First-principles data

Hf2ZrN (hafnium zirconium nitride) in Cmmm, orthorhombic by PBEsol+SOC => unscreened plasma energy ħω_pl 3.6 eV, root-mean-square Fermi velocity 0.47 ×10⁶ m/s, ω_log 20 meV, λ-weighted rms phonon frequency √⟨ω²⟩ 30 meV, product λ⟨ω²⟩ of electron-phonon coupling strength and mean-square phonon energy 220 meV², median phonon energy weighted by α²F(ω)/ω 19 meV
HfZr3C4 (hafnium zirconium carbide) in Pm-3m, cubic by r2SCAN => unscreened plasma energy ħω_pl 3.1 eV, root-mean-square Fermi velocity 0.64 ×10⁶ m/s, total DOS at the Fermi level (both spins) 0.12 per eV per atom, electron–phonon coupling constant λ 0.18, transport electron-phonon coupling constant 0.20, λtr-weighted median phonon energy 55 meV